Simulation summary

## Ru(101̄0) with H at the transition state for inward diffusion, the most weakly bound atom of an adsorbed layer of 14.4 H atoms/nm² (10 per cell), with the others left on the surface, between its most stable site up to 2.15 Å deep and that 2.15 to 4.3 Å deep
rev-vdW-DF2 results
frequency ν of the softer of the two H vibrations perpendicular to the diffusion path, host held fixed: 1790 cm-1
ν⊥(H) (higher of two modes perpendicular to the path, fixed host): 1838 cm-1